With transition-state theory on HSE06-D3(BJ)//r2SCAN+rVV10, we obtain for the reaction CH3* → CH2* + H* (decomposition of an adsorbed fragment; the group's H moves to a surface N atom that is three or more bonds from its site, and its C atom bonds to a surface In atom that is two bonds from its site) at two bonded surface atoms (In-CH3 and N-H) on otherwise bare InN(11-20) (1.40 nm² cell) (remark: r2SCAN+rVV10 missed its lab check on barriers) a log10(k/s⁻¹) at 400 °C of 2.1, a log10(k/s⁻¹) at 550 °C of 4.1 and a log10(k/s⁻¹) at 700 °C of 5.5.